the (112̄0) AlIn₂Sb₃ surface (space group P3m1) (6.8 Å film) was studied in DFT (PBE) (remark: doubtful: it includes the strain energy of another functional's geometry), where its E_surf equals 0.4 J/m².